hexagonal LaPdSi (P-6m2) | BEEF-vdW | density of states within about 0.2 eV of the Fermi level: 0.826 states/eV per atom | mean Fermi velocity: 3.484 10⁵ m/s
monoclinic Ta5Pt (C2/m) | MS-PBEl | density of states within about 0.2 eV of the Fermi level: 0.637 states/eV per atom